Calculated properties

r2SCAN meta-GGA gives the 180-degree domain wall on (11$\bar{2}$0) in R3c-phase LiNbO$_3$ (Y domain wall, ε$_{xx}$ = ε$_{yy}$ = -2% with z along the polar axis) a domain wall width 2ξ from a tanh fit of 2.5 Å.